Computed values

| Compound | Symmetry | Method | Remark | ΔH_mix relative to GaAlP2 (R3m) and InAlP2 (R3m) [meV per atom] |
|---|---|---|---|---|
| InGa2Al3P6 | Cm | HSE06 | doubtful: it includes the strain energy of another functional's geometry | -1.855 |